First-principles data

## zinc-blende GaP in F-43m, Pt on Ga's site, net spin 2 μB at charge +1 and 3 μB at charge 0
r2SCAN results
remark: the spin is unsure; from an extrapolated curve; such barriers missed their lab check, and real ones can be far lower
classical thermal barrier for hole capture from the 1D configuration-coordinate model, starting charge state 0: 0.04 eV

## c-BN, Ar diffusing interstitially, path: the lowest for long-range travel, charge 0
r2SCAN results
remark: not checked against measurements
Em: 1.13 eV

## GaSb (space group F-43m) doped with 2.7×10²⁰ cm⁻³ Se occupying 1.56% of the Sb sublattice, periodic impurity array (q = 0), undoped r2SCAN+rVV10 latt. params., w/o SOC
LAK on r2SCAN geometries results
remark: the same calculation in HSE06 missed its lab check
absorption-edge blueshift of the pristine host in the rigid-band approximation (RBA) at equivalent electron doping: 0.387 eV
optical mass m_opt of the unperturbed host bands filled to the same electron concentration: 0.162 m_0
unscreened ħω_p (undoped host, rigid bands, same electron concentration): 1.53 eV

## a-SnO₂, reaction Sn-O + H2 → Sn-H + H-O of one molecule with one Sn-O bond, saddle-point configuration, one Sn–O bond (2.05 Å) picked for low saddle-point energy, attacked Sn bound to 5 O, leaving O shared by 3 Sn, angles of 102° and 131° with this bond
r2SCAN+rVV10 results
remark: a learned potential made the glass; other bonds change too; reducing the cations instead may be far more favourable; the H passes by way of another atom; the attacked bond doesn't fully break
imaginary frequency (rest of the glass fixed): 380 1/cm
Sn···O separation of the attacked centre and the leaving atom: 2.09 angstrom
d(Sn–H) between the attacked atom and the attacking atom from the molecule: 1.98 angstrom
H(attacking)–H(transferred) distance: 0.86 angstrom
distance between the leaving O and the transferred H: 2.13 angstrom

## amorphous In-Zn mixed oxide with a molar In-to-Zn ratio of 1:1, O atom (neighbours Zn at 1.85 Å (which has 3 O), Zn at 2.01 Å (4 O), Zn at 2.07 Å (4 O), In at 2.09 Å (5 O); 3.67 Å from the defect) at an O vacancy (charge +2; the missing O was bonded to 1 In and 2 Zn; nearest metals Zn at 2.0 Å, In at 2.1 Å, Zn at 2.4 Å, Zn at 3.4 Å and Zn at 3.4 Å)
r2SCAN results
remark: such values missed their lab check; a learned potential made the glass; includes a lasting rearrangement of the glass; the sign means little, as η is near 1
electric quadrupole coupling constant C_Q of the O-17 nucleus: 2.82 MHz
quadrupole asymmetry parameter η: 1

## α-cristobalite SiO2(101) with 4.9 NH2 per nm², C atom (in C4H10AlO; bonded to H, O and 2 C) of the adsorbed product of the step N-H* + AlMe2(OiPr) → N-AlMe(OiPr)* + CH4, coverage 0.61 per nm²
HSE06 ΔSCF on r2SCAN+rVV10 geometries results
remark: its lab check passed, but had no case like this; one of several forms of this termination; the surface is metastable, as it has a lower form; the product may have lower forms
C 1s BE (vs. E_vac of the adsorbate-free surface, one-point calibration to experiment): 290.44 eV

## CCCCC adsorbed on Al/Cu-terminated θ-CuAl2(101)
rev-vdW-DF2 results
remark: this method missed its lab check; the surface itself rearranges
E_f (vs. CH₄(g), H₂(g)): 9.72 eV

## IrSi in Pnma, No. 62, Fe diffusing interstitially, lattice parameters b < a < c
PBEsol on r2SCAN geometries results
remark: not checked against measurements
Em along [010]: 2.20 eV
migration energy in the (100) plane: 2.41 eV
activation energy for migration in three dimensions: 2.45 eV
solution energy at the highest saddle point, relative to bulk Fe: 3.39 eV

## NbAs in I4₁md, No. 109, unsupported Ø 1.65 nm nanowire with [100] axial orientation, made, wire stoichiometry Nb₂₁As₂₁, 42 atoms in the 1D unit cell
RPBE on rescaled r2SCAN geometries results
remark: this method missed its lab check on elements' work functions; partly reconstructed from the ideal cut
work function Φ: 3.87 eV

## adsorbate-free Rh(111), reaction CCTBA → CO* + C11H10Co2O5* (dissociative adsorption), surface supercell of 0.99 nm²
r2SCAN+rVV10 results
remark: r2SCAN+rVV10's magnetism here may be an artefact
difference in zero-point energy between the transition state and the adsorbed state: -0.02 eV
zero-point vibrational energy (ZPVE) correction to the TS energy, relative to the separated reactants: -0.08 eV
zero-point energy correction to the adsorption energy before reaction: -0.06 eV

## amorphous In-Ga-Zn oxide (In:Ga:Zn = 4:1:1), O atom (bonded to 2 In and 1 Ga; 3.13 Å from the defect) at an O vacancy holding one H (charge -1; as H on metal; the missing O was bonded to 4 In; nearest metals In at 1.8 Å, In at 2.1 Å, In at 2.5 Å, In at 2.5 Å and Ga at 3.4 Å)
r2SCAN results
remark: such values missed their lab check; a learned potential made the glass; it may ionize in a larger cell; metals trap two of the electrons, and in HSE06 such forms are almost never as stable as charge +1
electric quadrupole coupling constant C_Q of the O-17 nucleus: 4.94 MHz
quadrupole asymmetry parameter η: 0.43

## amorphous In-Ga-Zn oxide (In:Ga:Zn = 1:1:4), Zn atom (with a share of the trapped electrons; neighbours O at 1.87, 2.00 and 2.49 Å; nearest metal Zn at 2.48 Å; 1.58 Å from the defect) at an O vacancy with one H 3.8 Å away (charge -1; as H on metal; the missing O was bonded to 1 In, 1 Ga and 2 Zn; the metals nearest to the vacant site are Zn at 1.6 Å, In at 1.6 Å, Zn at 2.1 Å, Zn at 2.4 Å and Ga at 2.9 Å)
HSE06 ΔSCF on r2SCAN geometries results
remark: not checked against measurements; a learned potential made the glass; it may ionize in a larger cell; metals trap two of the electrons, and in HSE06 such forms are almost never as stable as charge +1; without the cell's charged background, about 0.2 eV higher per unit of positive charge
EB(Zn 2p) − ⟨EB(Zn 2p, defect-free film)⟩: 0.00 eV

## TiO₂(001) (anatase, hydroxylated, terminal OH at 4.7 nm⁻²), C atom (bonded to H and 2 C; one of 3 alike) of intact adsorbed pyridine, coverage 0.78 × 10¹⁴ cm⁻²
r2SCAN ΔSCF on r2SCAN+rVV10 geometries results
remark: not checked against measurements; the real surface's full reconstruction is left out
ΔBE(C 1s) relative to C bonded to H and 2 C in gas-phase pyridine, 3-atom average: -0.16 eV
initial-state part of the C 1s shift (relative to C bonded to H and 2 C in gaseous pyridine, a mean over 3 such atoms): 1.01 eV
final-state (screening) part of the C 1s shift (relative to C bonded to H and 2 C in gaseous pyridine, a mean over 3 such atoms): -1.17 eV

## amorphous Ga-Zn oxide (Ga:Zn = 5:1), Ga atom (bonded to 4 O; 3.44 Å from the defect) at interstitial H (charge -1; as a hydroxyl; nearest metals Ga at 2.4 Å, Zn at 2.5 Å, Zn at 2.5 Å, Ga at 2.6 Å and Ga at 2.7 Å)
r2SCAN results
remark: not checked against measurements; a learned potential made the glass; metals trap two of the electrons; includes a lasting rearrangement of the glass; without the cell's charged background, about 0.2 eV higher per unit of positive charge; with the core hole its sign may differ
initial-state chemical shift of the Ga 1s binding energy from its mean in the defect-free film: -0.05 eV
initial-state ΔBE(Ga 1s) vs. the same atom without the defect: 0.25 eV

## initially bare TiN(100), after adsorbing 2.8 S per nm², reaction H2S(g) → S(surface) + H2(g), 0.71 nm² cell
rev-vdW-DF2//r2SCAN+rVV10 results
remark: not checked against measurements; a rebuilt layer, which a real surface needn't reach
mean ΔE_rxn from zero up to this coverage: -0.57 eV

## a single Mn adatom at a B step (with a triangular microfacet) of Mg(0001)
RPBE results
remark: the same calculation in r2SCAN+rVV10 missed its lab check on metal adatoms
atomic adsorption energy at the ascending step edge, relative to the free atom (negative if bound): -1.911 eV